Calculated properties

Crystal	Space group	Case	Functional	Remark	Emission peak if radiative (hole capture at charge +1) [eV]
InAl3P4	P-43m	interstitial Mn, an ordered alloy	r2SCAN with HSE06 band edges	a lower state may be missing; such peaks were too low in GaN	1.29